First-principles data

compound & space group & system & theory & remark & result & measured \\
\hline
orthorhombic Sn$_3$MgO$_4$ & Pmm2 & neutral magnesium-on-tin antisite (site 2 of 2), supercell of 32 atoms & r2SCAN+rVV10 & - & theoretical largest energy gap near the Fermi level 0.919 eV; theoretical gap between the highest occupied and lowest unoccupied levels 0.919 eV & - \\
Pt3Se4Te2 & P3m1 & - & SevenNet-l3i5 (machine-learned potential) & doubtful: it includes the strain energy of another functional's geometry & ΔE$_f$ -0.35 eV/atom & - \\
TaNbAsP & Imm2 & (100) surface, 6.7 Å film & PBEsol & - & surface energy γ 2.63 J/m² & - \\
trigonal TiHfN$_2$(10$\bar{1}$0) surface & P$\bar{3}$m1 & 7.9 Å thick film & PBEsol & - & density of states within about 0.2 eV of the Fermi energy 0.398 states/eV per atom & - \\
rhombohedral Ga$_2$TeSe & R3m & sheet, 1-layer-thick film & PBE0@PBE & doubtful & E$_{vac}$ − E$_{CBM}$ 3.17 eV & - \\
wurtzite CdSe & - & - & HSE06@PBE & - & theoretical E$_g$ 1.46 eV & band gap = 1.74 eV (300 K) \\
tetragonal WGeSi & I4mm & - & LDA & - & density of states within about 0.4 eV of the Fermi energy 0.198 states/eV per atom & - \\
Pb3GeSi3C5 & P3m1 & neutral Pb vacancy (site 1 of 3), 36-atom cell & PBE & - & average outward relaxation of the first-neighbor shell around the defect 0.039 angstrom; largest atomic shift in the host crystal 0.158 angstrom & - \\
tetragonal Li$_3$PSe$_4$(100) surface & I$\bar{4}$2m & 14.9 Å thick film & RPBE+D3 & - & E$_{vac}$ − E$_{VBM}$ 5.28 eV & - \\
rutile VO2 & P42/mnm & (001) surface, 4.2 Å film & PET-OMat-S (machine-learned potential) & - & surface energy γ 1.67 J/m² & - \\
CoNiO3 & R-3 & neutral Li interstitial, 40-atom cell & PBEsol & - & density of states within about 0.4 eV of the Fermi energy 0.508 states/eV per atom; electron spin polarization in an energy window around E$_F$ 44.75 %; total magnetic moment per cell 8.995 Bohr magnetons; largest single-site spin moment (m$_{max}$) 0.857 Bohr magnetons & - \\
SnPtTe4 & C2/m & (100) surface, 5.5 Å film & r2SCAN & - & E$_{vac}$ − E$_{CBM}$ 4.94 eV & - \\
orthorhombic CdZnMg$_5$Se$_7$ & Imm2 & neutral cadmium self-interstitial, supercell of 28 atoms & PBEsol & - & theoretical gap between the highest occupied and lowest unoccupied levels 0.000 eV & - \\
tetragonal NbTiC$_2$(110) surface & P4/mmm & 4.4 Å thick film & PBEsol & - & surface energy γ 1.95 J/m² & - \\
hexagonal SnMn$_3$(0001) surface & P6$_3$/mmc & 4.2 Å thick film & r2SCAN & - & WF 4.24 eV & - \\
monoclinic Zn$_6$CdO$_7$ & C2/m & neutral oxygen vacancy (site 2 of 4), supercell of 42 atoms & HSE06 & - & theoretical largest energy gap near the Fermi level 1.625 eV; theoretical gap between the highest occupied and lowest unoccupied levels 1.625 eV & - \\